Simulation summary

With transition-state theory on r2SCAN+rVV10, we obtain for the reaction Mg-O-H* + SiH3(NiPr2) → Mg-O-SiH3* + HNiPr2 (next cycle's ligand exchange; following O-H* + MgCp2 → O-Mg(C5H5)* + CpH and then O-Mg(C5H5)* + H2O → O-Mg(OH)* + CpH; the grafted Mg is bonded to two O and one OH of the surface) on α-cristobalite SiO2(101) with 4.9 single silanols per nm² (1.63 nm² cell) (remark: this method missed its lab check on barriers; a higher saddle may lie on the way; the reference surface relaxed to a lower form; the starting fragment isn't quite the equation's; the surface rearranged as it relaxed) a log10 of the rate constant (s⁻¹) for reaction from the adsorbed state at 100 °C of 4.0, a log10 of the rate constant (s⁻¹) for reaction from the adsorbed state at 200 °C of 5.7, a log10 of the rate constant (s⁻¹) for reaction from the adsorbed state at 300 °C of 6.8 and a log10 of the rate constant (s⁻¹) for reaction from the adsorbed state at 400 °C of 7.6.